Formula, Space group, System, Theory, Remark, Result, measured
La2AgAu3Sn4, No. 115, "V_La^0 center, 30-atom host supercell", hybrid DFT (HSE06), -, density of states within about 0.4 eV of the Fermi energy 0.334 states/eV per atom, -
silver indium selenide, No. 160, "(11-20) facet, thickness t = 8.6 Å", MACE-MPA-0 (machine-learned potential), -, surface energy per unit area 0.2 J/m^2, -
Nb2VSe4, C2/m, "(010) surface, 6.9 Å film", DFT (PBEsol), not the ground state, electron work function 4.6 eV, -
Hf2SnSSe5, No. 8, -, rVV10, without LO-TO splitting, highest-frequency Γ mode without LO–TO splitting 284 1/cm, -
MoAlGe, No. 42, -, r²SCAN+rVV10, -, computed bandgap energy 0.0 eV, -
B2CV6, R-3, -, PET-MAD-S 1.6 (machine-learned potential), doubtful: the cell and its end members may not have kept one structure, excess enthalpy over a mechanical mixture of P-3m1 CV2 and P-3m1 BV2 -2.034 meV per atom, -
Ca2Cu3ZnGa4, No. 115, -, r²SCAN+D3(BJ), -, density of states within about 0.4 eV of the Fermi energy 0.378 states/eV per atom, -
Cd2TaNbO7, Cm, -, DFT (PBEsol), -, median ħω of optical transitions 7.563 eV; excess enthalpy over a mechanical mixture of C2/m Cd2Nb2O7 and C2/m Cd2Ta2O7 -0.475 meV per atom, -
Th3P4-type zirconium(IV) nitride, -, "Pt_Zr center, 1/12 substitution", hybrid DFT (HSE06), -, computed largest eigenvalue gap in the neighborhood of the Fermi level 1.279 eV; computed energy gap between occupied and unoccupied states 1.279 eV, "undoped Zr3N4 (cubic Th3P4 type, I-43d): band gap 1.6 eV (direct; spectroscopy combined with theory, soft X-ray spectroscopy)"
SrPtGa, P-6m2, "neutral Ga vacancy, 24-atom cell", hybrid DFT (HSE06), -, density of states within about 0.4 eV of the Fermi energy 0.454 states/eV per atom, -
In2BiS4, No. 74, -, hybrid DFT (HSE06), -, density of states within about 0.4 eV of the Fermi energy 0.223 states/eV per atom, -
Al6C3N2, No. 166, "Co_Al center (next to 3 C), 1/18 substitution", hybrid DFT (HSE06), doubtful, computed largest eigenvalue gap in the neighborhood of the Fermi level 0.508 eV; total magnetic moment per cell 2 μ_B, -
AgPbI3, No. 36, "two-dimensional (2D) nanosheet, layer count 1", r²SCAN+D3(BJ), -, ionization energy 6.4 eV, -
Pd2In3, No. 164, "Y_Pd center, with 16.7% yttrium", vdW-DF3-opt2, -, density of states within about 0.4 eV of the Fermi energy 0.418 states/eV per atom, -
CaBe2P2, No. 164, "(10-11) facet, thickness t = 8.7 Å", mTASK, -, conduction band minimum below the vacuum level 1.6 eV, -
MgZrN2, I41/amd, -, hybrid DFT (HSE06), -, V/N 11 Å³/atom, -
ZrTa5Ru6, No. 10, -, DFT (PBEsol), -, V/N 16 Å³/atom, -
Cd2Hg2SSe3, No. 156, -, Stillinger-Weber (force field), without LO-TO splitting, highest-frequency Γ mode without LO–TO splitting 341 1/cm, -
InGaAl4Se6, No. 8, -, MS0, doubtful: it includes the strain energy of another functional's geometry, E_form -0.7 eV/atom, -
Zr2PtSi2Ge, No. 31, "(1 0 0) facet, thickness t = 8.1 Å", hybrid DFT (HSE06), doubtful: it includes the strain energy of another functional's geometry, surface energy per unit area 1.6 J/m^2, -
SrCaCo4GaB3, No. 5, -, hybrid DFT (HSE06), doubtful: it includes the strain energy of another functional's geometry, E_form 0.0 eV/atom, -
AlNbC2, No. 166, "(11-20) facet, thickness t = 4.7 Å", mBEEF, -, electron work function 4.5 eV, -
lead(IV) sulfide, No. 205, "Al_Pb center, 1/16 substitution", DFT (r2SCAN), -, substitutional energy -0.1 eV, -
Sc6ZnTe2, No. 189, "Ti_Sc center (12-fold site), 1/18 substitution", DFT (PBEsol), -, substitutional energy 0.4 eV, -